Within HSE06, K<sub>3</sub>N<sub>3</sub>W in C2/m is found to have a calculated direct band gap of 2.24 eV.

F<sub>4</sub>IKO in P4/n was studied in r2SCAN, where its mass density equals 3.69 g/cc, its decomposition energy (negative if stable) equals -36 meV per atom and its atomization energy per atom equals 3.08 eV/atom.

Within PBEsol+DMFT at 600 K, Mn<sub>7</sub>O<sub>12</sub>Ta in Im-3 (double counting: following, kelvin: 600) is found to have a proportion of states on the magnetic ions at the poorer edge of the DMFT band gap, defined as 0 if the gap is absent or set by a broad band of 0.0 % and an average long-lived magnetic moment of the Mn atoms from DMFT of 4.1 μB.

Within r2SCAN, La2SbTe in R-3m is found to have a calculated bandgap of 0.0 eV.

Within r2SCAN, Ag<sub>3</sub>Gd in Pm-3m is found to have a largest site-resolved magnetic moment of 7.20 μB, a μ_0M_s of 0.00 T, an abs((N_↑ − N_↓)/(N_↑ + N_↓)) at E<sub>F</sub> of 0.0 % and an E(lowest non-FM order) − E(FM) of -5.8 meV per magnetic atom.

Within PBE, Ni<sub>4</sub>Sb<sub>4</sub>Ti<sub>3</sub> in P-43m is found to have a calculated direct band gap of 0.79 eV.

Ac3HfAs5 in P63/mcm was studied in r2SCAN, where its atomic volume equals 26 Å3/atom.

Be3As2 in I-42d was studied in r2SCAN+rVV10, where its formation energy per atom equals -0.2 eV/atom.

HfO<sub>3</sub>Pb in R3c was studied in a fit to the RPA's screening (on r2SCAN's bands), where its screening wavenumber equals 1.39 Å⁻¹.

Within r2SCAN+U, FeLa<sub>2</sub>O<sub>6</sub>V in P2<sub>1</sub>/c is found to have a formation energy per atom of -3.1 eV/atom.

GdCu2I5 in I4/m was studied in r2SCAN, where its largest site-resolved magnetic moment equals 7.00 μB, its μ_0M_s equals 0.00 T and its E(lowest non-FM order) − E(FM) equals -2 meV per magnetic atom.

Within HSE06, AgFeMn<sub>2</sub>Se<sub>4</sub> in Pmn2<sub>1</sub> is found to have a calculated bandgap of 1.5 eV.

As<sub>2</sub>F<sub>2</sub>HfO<sub>6</sub> in P-3 was studied in r2SCAN+rVV10, where its atomic volume equals 15 Å3/atom.

Within r2SCAN, parakeldyshite (Na<sub>2</sub>O<sub>7</sub>Si<sub>2</sub>Zr) is found to have a mass density of 3.40 g/cc, a decomposition energy (negative if stable) of -8 meV per atom and an atomization energy per atom of 6.09 eV/atom. In experiments on it, the density is 3.39 g/cm³ (parakeldyshite, single crystal).

CsO<sub>3</sub>RbTe in P-3m1 was studied in r2SCAN+rVV10, where its magnetic moment per atom equals 0.0 μB per atom.

Within HSE06, Ag<sub>4</sub>Cr<sub>5</sub>S<sub>10</sub> in C2/m is found to have a bandgap calculated with the HSE06 hybrid functional of 0.00 eV.